## tetragonal CeO4Pa (I41/amd)
r2SCAN results
electrons per atom (filled shells, Ce 5d): 1.2
band centre from the Fermi level (filled shells, Ce 5d): -5.80 eV
electrons per atom (filled shells, Ce 4f): 1.1
band centre from the Fermi level (filled shells, Ce 4f): -1.13 eV
electrons per atom (filled shells, Pa 6d): 1.5
band centre from the Fermi level (filled shells, Pa 6d): -6.35 eV